Tl3Sc3US8 (No. 166) by r2SCAN+rVV10 → energy above the hull (EAH) 28 meV atom⁻¹, E_coh 4.97 eV/atom, ρ 5.51 g/cm³, SOC-corrected formation energy -1.587 eV/atom
C17H15BF2N2O2 (No. 2) by r2SCAN+rVV10 → hole effective mass m_h* at 26° from [100] 14 m0, m*_h (18° off [110]) 34 m0
Ca6Co2Sn7 (C2/m) by r²SCAN → maximum spin moment within an atomic sphere 1.64 μB
BaPa4O10 (I4/mmm) by r²SCAN → DOS at E_F with SOC 0.53 per eV per atom